Computed values

DFT-PBE predicts that tetragonal Ge₂PtRh₃V₂ in #115 has a ρ of 10.97 g/cm³, an atomization energy per atom of 5.57 eV atom⁻¹ and a DOS at the Fermi level of 0.66 per eV per atom.
r²SCAN+rVV10 gives Au2ReCl6 in P21/c a ρ of 5.88 g/cm³, a ΔE vs. competing phases of 76 meV atom⁻¹, an atomization energy per atom of 3.18 eV atom⁻¹ and a DOS at the Fermi level of 0.19 per eV per atom.